Calculated properties

HSEsol gives an InGa2P2Sb(100) slab [Imm2] (8.1 Å film) an electron affinity (EA) of 3.82 eV.
PBEsol predicts that an ordered Hg0.2Zn0.8S0.6Te0.4(010) slab [Cm] (6.1 Å film) has an electron affinity (EA) of 3.83 eV.
HSE06 gives the (10-10) surface of KCoCl3 [P63/mmc] (17.7 Å film) an electron affinity (EA) of 2.66 eV.
r²SCAN+D4 gives the (11-20) surface of CdHgZn3Te5 [R3m] (6.6 Å film) an electron affinity (EA) of 3.63 eV.